Zr(NMe2)4 adsorbed on Ru(0001), with a quarter layer of O in hcp hollows (2×2), coverage 0.99 × 10¹⁴ cm⁻², molecular state by r²SCAN+rVV10 (remark: not checked against measurements) => adsorption energy (negative if bound) -3.33 eV
OH adsorbed on Cl-terminated Si(111), with one Cl on each top Si atom, coverage 0.87 × 10¹⁴ cm⁻², molecular state by r²SCAN+rVV10 => shortest O-Si bond length between adsorbate and surface 1.70 Å, d_min(H···Cl) for O-H···Cl hydrogen bonds donated by the adsorbate 2.31 Å, largest Δd(O-H) on adsorption 0.009 Å
missing silicon atom near the interface of pseudomorphic Si0.75Ge0.25 on Si(001), site with 4 bonded Si neighbours, 2.0 Å into Si from interface 1 by r2SCAN (remark: one site in one model; a nearby site is lower; a lower state of another sort isn't counted; the same calculation in HSE06 missed its lab check) => 0/-1 trap level above the Si0.75Ge0.25 valence band edge 0.26 eV, -1/-2 trap level above the Si0.75Ge0.25 valence band edge 0.39 eV
molybdenum mononitride [Pnma], aluminum replacing nitrogen by RPBE on r²SCAN geometries (remark: not checked against measurements; the perfect host can distort, which makes this less sure) => dissolution energy of Al with bulk Al and N2 as reference states 5.23 eV
the reaction AlHCl* → AlH* + Cl* on Al-terminated Al3Ti(110) by RPBE//rev-vdW-DF2 => activation energy from the adsorbed reactant 0.39 eV
the reaction Ta(N(CH3)2)(NH)* + H* → Ta(NH)* + HN(CH3)2* on N-terminated ε-TaN(10-11) by r²SCAN+rVV10//rev-vdW-DF2 (remark: this method puts whole depositions too far uphill) => reaction energy E_rxn, non-interacting separate adsorbates 1.16 eV
a-HfO2 and a-SiO2 between two TiN(001) electrodes (+1.7 O/nm²), Ti atom (bonded to 1 O at 2.02 Å and 5 N at 2.03 to 2.22 Å; bonded to the added O; in the electrode's outer plane against the amorphous HfO2) at interstitial O (2.0 Å into the amorphous HfO2 from the electrode's outer plane) in a stack by r²SCAN ΔSCF (remark: atoms' shifts narrowly missed their lab check; one small model of the interface; includes a wider rearrangement of the stack; atoms move off their sites) => Ti 2p3/2 XPS peak position in binding energy (E_F = 0, calibrated to one measured peak) 455.65 eV, Ti 2p core-electron binding energy (CEBE) minus its mean inside the electrode without the defect 0.52 eV
amorphous InGaZnO4, In atom (bonded to 6 O; 3.23 Å from the defect) at interstitial H (charge -1; as a hydroxyl; nearest metals Ga at 2.6 Å, Zn at 2.6 Å, Zn at 2.8 Å, In at 2.9 Å and In at 3.1 Å) by HSE06 on r²SCAN geometries (remark: such values missed their lab check, which had only other elements; a learned potential made the glass; metals trap two of the electrons, and in HSE06 such forms are almost never as stable as charge +1) => ¹¹⁵In quadrupolar coupling constant C_Q -207 MHz
oxygen interstitial near the heterointerface of an amorphous SiO2 film on amorphous InGaZnO4, a-InGaZnO4 side, 3.0 Å from interface 2, nearest neighbors 1 In and 1 O (q = +1), 3 In (q = -2) by HSE06 (remark: one site in one model; the glass itself may hold the carrier; includes a wider rearrangement of the stack; not converged with the cell's size; its depth differs with its charge; this method missed its lab check; includes rebonding) => offset ΔQ of the potential energy minima in the configuration coordinate diagram, 0/-2 27.4 amu^½ Å
MgO(100) slab with 11.4 HBr per nm² adsorbed on its originally bare surface, 1.41 nm² supercell by r²SCAN+rVV10 (remark: a rebuilt layer, which a real surface needn't reach) => mean Bader charge per added hydrogen atom bonded to 1 O 0.60 e, average H–O bond length of added H bonded to 1 O 0.976 Å
wurtzite gallium nitride [P6_3mc], missing gallium atom, spin-1/2 center with charge -2, near-Cs symmetry by r²SCAN on HSE06 geometries => total gallium spin population -0.02 electrons, total nitrogen spin population 1.02 electrons
Cu [Fm-3m], free-standing 0.72 nm thick (100) film, 4 atomic layers, with 7.8 F atoms/nm² adsorbed in an ordered layer on the top face, 300 K, current along [011] by r2SCAN (remark: not checked against measurements) => ballistic Landauer conductance per unit width at μ − E_F = -0.2 eV 7.36 G₀/nm, ballistic Landauer conductance per unit width at μ − E_F = -0.1 eV 6.86 G₀/nm, ballistic Landauer conductance per unit width at μ − E_F = +0.1 eV 5.23 G₀/nm, ballistic Landauer conductance per unit width at μ − E_F = +0.2 eV 4.72 G₀/nm
gas-phase dissociative electron attachment e⁻ + NMe2Pr → nPr⁻ + NMe2, parent molecule: N,N-dimethylpropylamine by PBE0-D3(BJ)//ωB97X-D3(BJ) (remark: not checked against measurements) => minimum energy thermochemically required for the reaction at 0 K 3.30 eV
SiHClBr⁻ formation by gas-phase elimination of atomic H from SiH2ClBr⁻ by ωB97M-V//ωB97X-D3(BJ) (remark: not checked against measurements) => fragmentation energy at 0 K 1.79 eV
surface-hydroxylated m-HfO2(-111) (2.3 OH_t and 2.3 OH_br per nm²), surface O atom (bonded to 2 Hf, and to Hf of the adsorbate; 0.6 Å below the adsorbate-free surface's top heavy atom) beside the adsorbed product of the step O-HfBr3* + H2O → O-HfBr2(OH)* + HBr (earlier: HfBr4 binds at O-H and loses Br as HBr), θ = 0.76 nm⁻² by HSE06 ΔSCF on r²SCAN+rVV10 geometries (remark: its lab check passed, but had no case like this; the product may have lower forms) => binding energy E_b of the oxygen 1s level with respect to the vacuum level of the surface without adsorbates (calibrated to one measured line) 535.32 eV, ΔBE(O 1s) vs. the substrate peak 0.12 eV
protonolysis reaction NbF5(g) + HCOOH(g) → Nb(HCOO)F4(g) + HF(g) by r²SCAN-D4//ωB97X-D3(BJ) (remark: the same calculation in ωB97M-V missed its lab check on activation energies; the saddle lies below the separated products) => enthalpy barrier at 298 K with respect to the free reactants on the singlet potential energy surface -7.7 kJ mol⁻¹